- (110) Ti2Nb2In surface (C2/m, No. 12), 12.7 Å film: r²SCAN work function Φ 3.66 eV
- HgSb2, (110)-oriented film, about 10 Å thick, with Bi for the outermost Sb: PBEsol work function Φ 4.08 eV
- (110) Fe3Al2B2 surface (Cmmm, No. 65), 11.4 Å film: PBEsol work function Φ 4.72 eV
- Fe3Ga2 (R-3m), (10-11) surface, 13.5 Å film: BLYP work function Φ 3.79 eV
- AuCu3In (Imma), (001) surface, 12.7 Å film: optPBE-vdW work function Φ 4.44 eV
- (11-20) Hf3ZrCN2 surface (R3m, No. 160), 4.8 Å film: HSE06 work function Φ 3.27 eV
- (001) TiMnSb surface (P4/nmm, No. 129), 6.0 Å film: WC work function Φ 3.67 eV
- (10-10) HfPdNiAl surface (P63mc, No. 186), 10.8 Å film: PBEsol work function Φ 3.97 eV